Simulation summary

## gas-phase proton-transfer reaction AlH2Cl + H2 → AlH3 + HCl
PBE0-D3(BJ)//ωB97X-D3(BJ) results
reaction enthalpy ΔHr (298 K): 149.6 kJ/mol